We ran r²SCAN on a two-dimensional crystal of BiSbTe3 (remark: doubtful) and found that its hole effective mass (harmonic mean over directions) is 0.577 m0. When a two-dimensional crystal of GeSb2S4 (at the lattice parameters of GeSb2Se4) is calculated with WC (remark: doubtful), the average DOS within approximately ±0.2 eV of the Fermi level is 0.139 states/eV per atom. We ran GGA-PBEsol on Ag2V3S6Te (P-62m, hexagonal) (uniaxially strained by +2.4% along [1-100], zero transverse strain) and found that its average DOS within approximately ±0.4 eV of the Fermi level is 0.447 states/eV per atom, its strain-induced change in total energy is 4.662 meV atom⁻¹ and its uniaxial normal stress (compression negative) is 3.682 GPa. When KBiTi2O6 (P4/mmm, tetragonal) is calculated with PBE0, the calculated band gap is 4.0 eV. In the lab, K0.5Bi0.5TiO3 (alloy, P4mm) shows an optical gap of 3.01 eV (ceramic, direct, UV-visible).